DFT results

InS in P-3m1; LDA; polycrystalline shear modulus in the Voigt-Reuss-Hill approximation: 19.94 GPa; E_VRH: 50.23 GPa; C11: 87.29 GPa; C12: 26.39 GPa; C13: 19.97 GPa
Al2 Fe1 La3 O9 in Cmmm, under uniaxial strain of +1.6% in the [010] direction, other dimensions fixed; r²SCAN; net magnetization: 0.33 μ_B/atom
K2Sc2As2O in I4/mmm; HSE; calculated direct gap E_g,dir: 0.735 eV
H1 I1 O1 Sr1 in C2/m; PBEsol+D3(BJ) (remark: doubtful: it includes the strain energy of another functional's geometry); E_form: -2.08 eV per atom